Computed values

| crystal | space group | case | theory | remark | Zr-N bond length (most elongated bond of this type) under a tensile strain of 10% [Å] | Zr-N bond length (most elongated bond of this type) under a tensile strain of 12.5% [Å] | Zr-N bond length (most elongated bond of this type) under a tensile strain of 15% [Å] | Zr-N bond length (most elongated bond of this type) under a tensile strain of 17.5% [Å] |
|---|---|---|---|---|---|---|---|---|
| ZrN | Fm-3m | pulled along [100] under a steady isostatic pressure of 4 GPa, otherwise free to deform, stress and strain zeroed after pressurization | r²SCAN | past the first instability in r2SCAN | 2.510 | 2.567 | 2.624 | 2.681 |